Q: What does r2SCAN+U give for Ga1 Ge1 Nb1 O6 [P321] (without spin polarization)?
A: The energy of formation is -2.40 eV per atom.

Q: What does r2SCAN+rVV10 give for Mg1 Mo2 Se6 W1 [Cmcm]?
A: The energy of formation is -0.55 eV per atom.

Task: estimate the r²SCAN result for BiVO4 [C2221].
Answer: energy of formation -2.04 eV per atom

Task: estimate the r2SCAN+U result for Cr1 O5 Sr2 Y1 [P-42_1m].
Answer: energy of formation -3.15 eV per atom

Task: estimate the r2SCAN+U result for B1 F6 Ni1 [P-1].
Answer: energy of formation -2.33 eV per atom

Task: estimate the r2SCAN+rVV10 result for Bi2 Sn1 Te5 [C2].
Answer: energy of formation -0.23 eV per atom

Q: What does GGA-PBEsol give for Al2 Mn4 Mo1 Ta1 [P4/mmm]?
A: The energy of formation is -0.21 eV per atom.

Experimentally, B (amorphous) has a formation enthalpy of 3.8 kJ/mol (298 K).
Q: What does r²SCAN give for boron [C2] (without spin polarization)?
A: The energy of formation is 0.39 eV per atom.

Q: What does r²SCAN give for Ba1 Mg1 Se6 Sn2 [P-31m]?
A: The energy of formation is -1.01 eV per atom.

Q: What does r2SCAN+rVV10 give for Al1 Cr1 Fe1 Sc1 Te6 [Cm]?
A: The energy of formation is -0.58 eV per atom.

Q: What does r2SCAN+rVV10 give for Hg1 I6 W1 [P-1] (without spin polarization)?
A: The energy of formation is -0.18 eV per atom.

Q: What does r2SCAN+rVV10 give for Ga2C [C2]?
A: The energy of formation is 0.03 eV per atom.

Q: What does r2SCAN+rVV10 give for Cu2NiWS5 [P-3m1]?
A: The energy of formation is -0.44 eV per atom.

Q: What does r²SCAN give for Nb1 Si2 Zr1 [Pmmn]?
A: The energy of formation is -0.77 eV per atom.

Q: What does r²SCAN give for AuMoN [P-3m1]?
A: The energy of formation is 0.02 eV per atom.

Q: What does r2SCAN+rVV10 give for CdGaAsO [P1] (no spin)?
A: The energy of formation is -0.94 eV per atom.